Computed values

Within r2SCAN, from the Fermi surface, Zr2Ge [I4/mcm] is found to have a ⟨ħω_p⟩ of 3.67 eV.

Within r2SCAN, the SrNbO3(100) surface [Pnma] is found to have a surface energy per unit area of 1.46 J/m^2.

CrNi6In [P4/mmm] was studied in r2SCAN, where its atomic volume equals 11.8 A^3/atom.

ZnSnSbAs [Cc] was studied in r2SCAN+rVV10, where its shear modulus μ equals 31 GPa and its modulus of elasticity in tension equals 78 GPa.

Within r2SCAN, the silver indium sulfide(210) surface [Pna21] is found to have a surface energy per unit area of 0.46 J/m^2.

Ca7Tl2AlO2 [Cmmm] was studied in r2SCAN, from the optical spectrum, where its intraband plasma energy ħω_p equals 2.49 eV.

CuHg2GaS4 [I-4] was studied in HSE06, where its calculated lowest direct bandgap equals 1.02 eV.

the CaPdIn2(130) surface [Cmcm] was studied in r2SCAN, where its work function Φ equals 3.74 eV.